Calculated properties

* C2I4O2Pt2 (C2/c), at 6 GPa: rVV10 volume 23 Å³ per atom